Computed values

Crystal  Symmetry  Case  Method  Remark  Result
Hf2SiGeO8  I-4m2, No. 119  -  r2SCAN  -  G_VRH 106.6 GPa; VRH-averaged elastic modulus E 277.6 GPa; elastic stiffness constant C11 427.4 GPa; elastic stiffness constant C12 83.90 GPa; elastic stiffness constant C13 154.1 GPa
CsZn2I5  C2  -  HSE12+SOC  -  frequency of the lowest Γ-point optical mode (negative values denote imaginary frequencies) 15.78 cm^-1
Hf2TiS4Se2  Cm, No. 8  -  r²SCAN+D3(BJ)  -  calculated minimum direct band gap 0.497 eV
MnCr2GeSe6  R3  -  PBEsol  -  volume per atom 19.9 Å³/atom
MgRh4ZnGa2  I-4m2, No. 119  -  PET-OMat-S (machine-learned potential)  -  aggregate shear-wave velocity VS 2.933 km/s; Debye temperature ΘD from the average sound velocity 402.7 K
alpha-V2O5  -  shear strain of +4.5% between the [001] and [010] directions  r2SCAN  -  hole effective mass (harmonic mean over directions) 2.536 m₀; strain energy Es 3.188 meV atom⁻¹; shear component of the stress tensor 1.806 GPa
Ca2Cu2Zn  Immm, No. 71  -  HSE06  -  near-Fermi-level density of states (DOS, window half-width ≈ 0.2 eV) 0.501 states/eV per atom
Ti2NbMoCo4Al4  Cm, No. 8  -  SevenNet-l3i5 (machine-learned potential)  -  G_VRH 32.95 GPa; VRH-averaged elastic modulus E 92.31 GPa; Poisson's ratio from the Hill-averaged bulk and shear moduli 0.401; polycrystalline longitudinal sound velocity 5.610 km/s; aggregate shear-wave velocity VS 2.282 km/s; Debye temperature ΘD from the average sound velocity 321.1 K
Cs2K2HgSb2  R-3m  -  LDA  -  formation energy from the elements -0.52 eV atom⁻¹
Fe5GaSi2  I4/mmm, No. 139  cell parameters taken from Fe5GaGe2  PBEsol  -  net spin moment 0.38 μB per atom
Co4Ni4N  I4/mmm, No. 139  uniaxial strain ε = +3.6% along [001]  MS1  -  near-Fermi-level density of states (DOS, window half-width ≈ 0.2 eV) 0.609 states/eV per atom; spin polarization near EF -51.89 %; max. atomic spin moment ms 1.706 Bohr magnetons
Sn3GeSe4  R3m, No. 160  -  r2SCAN  -  calculated minimum direct band gap 0.231 eV
AuFeIBr3  P1, No. 1  -  rev-vdW-DF2  -  net spin moment 0.00 μB per atom
LiYTi2O6  R3, No. 146  uniaxial strain ε = +0.5% along [11-20]  PBEsol  -  strain energy Es 0.120 meV atom⁻¹; uniaxial stress σ (positive in tension) 0.870 GPa
NiCo2HfO6  R3, No. 146  (0001)-plane biaxial strain: +2.4%, cell clamped out of plane  PBEsol  -  ⟨σ∥⟩ (tension positive) 11.63 GPa
CoNi4Cu3  Cmmm, No. 65  cell parameters taken from CoNi4Ag3  r2SCAN  -  net spin moment 0.56 μB per atom
CePt2Zn3  P6/mmm, No. 191  (0001)-plane biaxial strain: -2%  r2SCAN  -  volume per atom 17.2 Å³/atom
VSn2PtSe8  P3m1, No. 156  +1.6% strain along [0001], no Poisson relaxation  rVV10  -  net spin moment 0.10 μB per atom
Cd3HgS4  Pm-3m, No. 221  -  MS-PBEl  -  volume per atom 20.9 Å³/atom
Ti3Co4Pt  R-3m, No. 166  -  r2SCAN  -  elastic stiffness constant C33 339.8 GPa; elastic stiffness constant C44 62.29 GPa; Poisson's ratio from the Hill-averaged bulk and shear moduli 0.352; polycrystalline longitudinal sound velocity 5.730 km/s; aggregate shear-wave velocity VS 2.736 km/s; Debye temperature ΘD from the average sound velocity 393.8 K
Zr4N2O5  I4cm, No. 108  (110)-plane biaxial strain: +2%  MACE-MPA-0+D3(BJ) (machine-learned potential)  -  volume per atom 12.4 Å³/atom
C6H7FO3  P1, No. 1  -  RPA@r²SCAN  -  formation energy from the elements -0.37 eV atom⁻¹
PtCo3Al4  Im-3m, No. 229  -  PBEsol+SOC  -  net spin moment 0.16 μB per atom
Ba4Rh2Au2CN  I4/mmm, No. 139  -  PBEsol  without LO-TO splitting  top zone-centre optical mode 832 cm^-1